cubic Al4TaHf (F-43m) was studied in r2SCAN, where its C11 equals 297 GPa, its C12 equals 66.4 GPa and its C44 equals 96.1 GPa.
Within r2SCAN, orthorhombic Bi4Rh5Sr2 (Fmmm) is found to have a reflectivity at 450 nm of 46 %, a reflectivity at 550 nm of 48 %, a reflectivity at 633 nm of 49 % and a reflectivity at 650 nm of 49 %.